First-principles data

Calculations on a single adatom of Sn at a step of type A (square microfacet) on Ti(0001) with RPBE (remark: the same calculation in r2SCAN+rVV10 missed its lab check on barriers) yield a diffusion barrier for hopping along the lower step edge of 0.197 eV, a descent saddle-point energy for the hop mechanism, relative to the upper-edge adsorption site of 1.030 eV and a step-down diffusion barrier via atomic exchange, relative to the upper-edge site of 0.296 eV.
Calculations on a stepped Pt(100) surface with a single Cr adatom at a close-packed step with DFT-PBEsol (remark: the same calculation in r2SCAN+rVV10 missed its lab check on barriers) yield a diffusion barrier for hopping along the lower step edge of 0.750 eV, a descent saddle-point energy for the hop mechanism, relative to the upper-edge adsorption site of 1.172 eV and a step-down diffusion barrier via atomic exchange, relative to the upper-edge site of 0.524 eV.